DFT results

GFN1-xTB (tight binding) run on Bi4SnTe7 in No. 164, biaxial ε∥ = -0.75%, (0001) plane finished: E_strain = 0.526 meV per atom, average in-plane stress (σxx + σyy)/2 (tensile > 0) = -0.387 GPa
PET-OMat-S (machine-learned potential) run on Nb2CN in No. 123 finished: cell volume per atom = 11.3 Å3/atom
SevenNet-l3i5 (machine-learned potential) run on AuGa3 in Pm-3n, at 2.5 GPa finished: cell volume per atom = 18.1 Å3/atom
PBE+D4 run on In6Al2N7As in Cm, +2.25% shear strain between [001] and [010] finished: N(E) within ~0.4 eV of EF = 0.059 states/eV per atom
DFT (LDA) run on Cd4Pb4S7Se in No. 8 finished: me* = 0.70 m_e
MS2 run on cubic niobium nitride (remark: doubtful) finished: N(E) within ~0.2 eV of EF = 0.420 states/eV per atom
WC run on hafnium silicate in No. 187 finished: calculated band-gap energy = 4.96 eV [measured: HfSiO4 (amorphous): band gap = 6.0 eV]
DFT (LDA) run on Y2InGaN4 in No. 10 (remark: doubtful) finished: me* = 0.24 m_e